Simulation summary

1. Ge2Se3 (P-31m, no. 162): optB86b-vdW volume 28 Å³ per atom
2. PbGa4O7 (C2/c, no. 15), element: Li: r²SCAN mean binding energy of Li in the voids 1.56 eV, mean voltage on filling with Li 1.56 V, swelling on filling with Li 31.7 %, Li atoms taken up per formula unit 2, energy above rivals once filled with Li 155 meV per atom
3. Zr4GeN2 (Cmcm, no. 63): r²SCAN volume 16 Å³ per atom
4. (110)-oriented GeSe2 surface (Fdd2, no. 43): the study of adsorption in HSE06+D4 (starting from r2SCAN's structures) adsorption energy of CO by HSE06+D4 -0.17 eV
5. LaGeBO5 (P31): r²SCAN density 5.14 g/cm³, energy above competing phases 3 meV/atom, cohesive energy 6.27 eV/atom
6. (100)-oriented Te surface (Pm-3m, no. 221): r2SCAN+D4 work function 4.7 eV; vs measured: Te (P3121): work function = 4.8 eV (photoelectric)
7. Ca3V2O8 (C2/m): r2SCAN+U volume 13 Å³ per atom
8. tetragonal BaO2 (I4/mmm): r2SCAN for the defects, against the other code's G0W0 band edges p-type doping limit above G0W0's valence-band top 0.85 eV
9. Y3TaO7 (C2221): HSE06 calculated least direct gap 5.45 eV, density 6.37 g/cm³, energy above competing phases -11 meV/atom
10. Zn16Ge15SiAs8P24 (P1): r2SCANh volume 20 Å³ per atom
11. Cu2HgSnTeS3 (Cm, no. 8), neutral copper vacancy, copper-rich environment: r²SCAN formation energy 0.5 eV
12. WAlB (Cmcm, no. 63): r²SCAN bulk modulus 245 GPa
13. ScSbS3 (Pnma): r2SCAN+rVV10 volume 23 Å³ per atom
14. Y5GaSe5 (C2/m, no. 12): r2SCANh magnetic moment 0.0 μB per atom
15. Pb2BrClF2 (P4mm), (110) surface: band alignment in G0W0 (on r2SCAN's bands) (remark: a learned potential puts a cut that couldn't be used 0.19 J/m² lower) ionisation energy by G0W0 8.10 eV, electron affinity by G0W0 at the most stable face 3.19 eV
16. (131)-oriented WMoB surface (Fmmm, no. 69): r²SCAN surface energy 3.3 J/m²
17. ZrOTe (P4/nmm, no. 129): r²SCAN density 6.28 g/cm³, energy above competing phases 35 meV/atom, cohesive energy 5.96 eV/atom
18. (010)-oriented Ag2CdGeTeSe3 surface (Cm, no. 8): RPBE (remark: relaxed again to a volume 10% larger than its try's) adsorption energy of H by RPBE 0.46 eV
19. LaMnN2 (Pmmn, no. 59): r²SCAN density 6.86 g/cm³, energy above competing phases -42 meV/atom, cohesive energy 5.33 eV/atom
20. Sr3Rh4Ga4 (I-43m, no. 217): r²SCAN volume 21 Å³ per atom
21. HgCdSn2Sb4 (I-4): r2SCAN+rVV10 elongation of the equilibrium shape 1.09, flatness of the equilibrium shape 1, mean surface energy of the equilibrium shape 0.53 J/m², formation energy of a 5 nm particle 0.132 eV per atom, sphericity of the equilibrium shape 0.98, share of the equilibrium shape on {001} 1.3 %
22. AgSbP2Te6 (R-3, no. 148): DD-r2SCANH with spin-orbit coupling excess of the least direct gap over the band gap by DD-r2SCANH 0.14 eV
23. Zr2CoP (P21/m, no. 11): GGA-PBEsol density 7.00 g/cm³, energy above competing phases -1 meV/atom, states at Fermi level 0.87 per eV per atom
24. Ta3SiTe6 (Pnma, no. 62): r2SCAN+rVV10 surface energy of the lowest termination of the easiest face 0.19 J/m², work function of the lowest termination of the easiest face 4.81 eV